compound	theory	remark	reaction threshold energy from thermochemistry at 0 K [eV]
the gas-phase ion-pair formation e⁻ + Sc(vinyl)3 → Sc(vinyl)2⁺ + C2H3⁻ + e⁻	B2GP-PLYP-D3(BJ)//ωB97X-D3(BJ)	not checked against measurements	8.59